Calculations on the band of the Si-O stretch of OH bonded to Si (mixed with the motion of the slab's own bonds; 2 modes per cell) at the reacting site after the step O-H* + Si(nPr)(OMe)3 → O-Si(nPr)(OMe)2* + MeOH on amorphous SiO₂ with 4.1 OH/nm² (1.5 nm² surface cell) with r2SCAN+rVV10 (remark: one small patch, and a learned potential made the glass; the product may have lower forms) yield an average bond length for the stretching mode of 1.612 angstrom and a Cartesian force constant of the bonded pair projected onto the bond axis of 28.3 eV/Å².
With rev-vdW-DF2, we obtain for the band of the Si-H stretch of SiH bonded to three Si (3 modes per cell) at the reacting site after the step SiH2Cl2(g) → SiHCl2* + H* (at two neighbouring top atoms (bare Si and bare Si)) on Si(111) slab with H atoms on the remaining surface sites (1.2 nm² surface cell) (remark: the product may have lower forms) an average bond length for the stretching mode of 1.504 angstrom.